{"compound": "clean TiN(100) surface", "system": "surface Ti atom (bonded to 5 N, and to O of the adsorbate; level with the adsorbate-free surface's top heavy atom; one of 3 alike) beside the adsorbed product of the step Ti(OiPr)4 → Ti(OiPr)3* + OiPr*, coverage = 0.86/nm2", "method": "r2SCAN ΔSCF on r2SCAN+rVV10 geometries", "remark": "its lab check passed, but had no case like this; not fully relaxed in its magnetic state; the product may have lower forms", "Ti 2p3/2 BE shift from the substrate signal [eV]": 0.24, "Ti 2p3/2 core-level shift excluding final-state screening, relative to the same line of the substrate [eV]": 0.30, "core-hole screening contribution to the Ti 2p3/2 BE shift relative to the substrate signal [eV]": -0.06}
{"compound": "bare C54-TiSi2(001)", "system": "surface Ti atom (bonded to H and 8 Si, and to C of the adsorbate; level with the adsorbate-free surface's top heavy atom) beside intact adsorbed dicobalt hexacarbonyl tert-butylacetylene, coverage 0.64 per nm²", "method": "PBEsol ΔSCF on r2SCAN+rVV10 geometries", "remark": "its lab check passed, but had no case like this; the thin slab distorts; the surface is metastable, as it has a lower form; partly dissociated, with a bond stretched by over 18%", "Ti 2p3/2 BE shift from the substrate signal [eV]": 0.38}
{"compound": "bare anatase TiO2(101)", "system": "surface Ti atom (bonded to 5 O, and to N of the adsorbate; 0.7 Å below the adsorbate-free surface's top heavy atom) beside intact adsorbed N2H4, coverage 0.86 per nm²", "method": "HSE06 ΔSCF on r2SCAN+rVV10 geometries", "remark": "less sure, as electrons probably drifted into a level that the hole pulls down; less sure for a transition metal in a compound", "Ti 2p3/2 BE shift from the substrate signal [eV]": -0.17}